[G0W0 from r2SCAN, before the exciton] ZnC4O4 in C2/m: theoretical G₀W₀ quasiparticle gap (excitonic effects neglected) = 3.73 eV
[a learned potential, quasi-harmonic to first order, on a structure that the potential relaxed and DFT didn't] BaAu4Ge12 in Im-3: thermal expansion coefficient along the c axis at 300 K from a machine-learned potential = 10.8 ppm/K
[evGW0] ordered Mg0.5Cd0.5SiAs2 in I-4: theoretical bandgap = 2.20 eV
[r²SCAN] Ti3AlO in Pm-3m, no spin: E_f = -1.30 eV atom⁻¹
[phonons alone in PBEsol, at 300 K] BaFe2Al6Si3 in P6/mmm: electron mean free path at 300 K = 15.4 nm
[r2SCAN+rVV10] ZnSe2O4 in P21/c: density = 5.10 g cm⁻³, E_compound − E_competing phases = 99 meV atom⁻¹, E_coh = 3.59 eV atom⁻¹
[r2SCAN, from the Fermi surface] YScIr in Pnma: direction-averaged plasma frequency = 2.03 eV
[r²SCAN] Mg3V2B2O4 in R-3m: magnetic moment per atom = 0.00 Bohr magnetons per atom
[r2SCAN+rVV10] Ba2La2N3Br in R-3m: theoretical bandgap = 0.72 eV
[r2SCAN+rVV10] LiCuS in Cmcm: magnetic moment per atom = 0.00 Bohr magnetons per atom
[r²SCAN] TlBaO3 in Imma: plasma energy (minimum over polarisation directions) = 2.98 eV, planar-surface αs = 52 %, luminous transmittance in daylight (200 nm film) = 0.0 %
[r²SCAN] Li13Mg8Cu15Sb4 in P-3m1, no spin: theoretical bandgap = 0.00 eV
[r2SCAN+rVV10] In2SiF6 in Fm-3m: magnetic moment per atom = 0.00 Bohr magnetons per atom
[r2SCAN+rVV10] Rb2NaYSb2 in P-4m2: theoretical bandgap = 1.63 eV
[DFT-LDA] LiZnGa2 in P4/mmm: density = 6.12 g cm⁻³, electronic DOS g(EF) = 0.27 per eV per atom
[r²SCAN] A-type Pr2O3 in P-3m1: static dielectric constant = 20.9 [expt.: static permittivity 14.9 (hexagonal, bulk value)]